Computed values

| compound | system | method | remark | result |
|---|---|---|---|---|
| gas-phase ion-pair formation e⁻ + MoOCl(NEt2) → MoOCl⁻ + NEt2⁺ (rearranged) + e⁻ | - | B2GP-PLYP-D3(BJ)//ωB97X-D3(BJ) | not checked against measurements; a ground state's spin is unsure | thermochemical onset at 0 K 7.15 eV |
| dissociation step *CH2NH → *CH2 + *NH on the (111) facet of Mo | - | RPBE//rev-vdW-DF2 | not checked against measurements | reaction energy with each species adsorbed separately -0.28 eV |
| the gas-phase reaction SiF3(NHiPr) → SiHF3 + HN=CMe2 | - | transition-state theory on ωB97M-V//PBE0-D3(BJ) | not checked against measurements | common logarithm of the unimolecular rate coefficient in the high-pressure limit (s⁻¹), 200 °C -19.0; common logarithm of the unimolecular rate coefficient in the high-pressure limit (s⁻¹), 300 °C -13.5; common logarithm of the unimolecular rate coefficient in the high-pressure limit (s⁻¹), 400 °C -9.6 |
| P21/c Hf0.5Zr0.5O2 co-doped with 6.25% Gd and 3.12% Ce on the cation sublattice, charge-compensated by vacancies on 1.56% of O sites | stress-free, one quasi-random Zr15Hf14Gd2CeO63 cell | DFT (PBEsol) | - | average clamped static dielectric constant 19.7; lowest principal low-frequency permittivity at constant strain, electronic plus ionic 16.8; intermediate principal clamped static permittivity ε^S 20.2; largest principal static relative permittivity ε^S 22.2 |
| In2O3 (Ia-3) with Si on 3.12% of the In sites (9.5×10²⁰ cm⁻³) | periodic array of neutral dopants, site beside 6 O, at the undoped r2SCAN lattice, site symmetry -3, no spin-orbit coupling | LAK on r2SCAN geometries | not checked against measurements; another form is close in energy, and other methods may prefer it | rigid-band E_F − E_CBM of the pure host at equal electron concentration 1.172 eV; Fermi-level DOS of the undoped crystal in the rigid-band approximation (RBA) at the same electron density n 1.6e+21 per eV per cm³ |
| (10-10) surface of β-Si3N4 covered by 4.5 NH2 and 4.5 NH per nm² | reaction N-H* + HfCl4 → N-HfCl3* + HCl (first ligand exchange), 1.32 nm² cell | transition-state theory on ωB97M-V//r2SCAN+rVV10 | r2SCAN+rVV10 missed its lab check on barriers; the products lie above the transition state | log10 k_ads→TS (k in s⁻¹) at 100 °C 4.4; log10 k_ads→TS (k in s⁻¹) at 200 °C 6.1; log10 k_ads→TS (k in s⁻¹) at 300 °C 7.2; log10 k_ads→TS (k in s⁻¹) at 400 °C 8.0 |
| neutral Zn atom interacting with a neutral I atom in vacuum | lowest electronic state found, relative to the separate atoms | scalar-relativistic Hartree-Fock | not checked against measurements | interatomic potential at 0.3 Å 9613.6 eV; interatomic potential at 0.35 Å 6474.0 eV; interatomic potential at 0.4 Å 4565.4 eV; interatomic potential at 0.45 Å 3227.0 eV; interatomic potential at 0.5 Å 2305.2 eV; interatomic potential at 0.6 Å 1272.9 eV |
| CH3N* → CH3* + N* on Cu(111) | - | rev-vdW-DF2 | not checked against measurements | reaction energy with each species adsorbed separately 1.42 eV |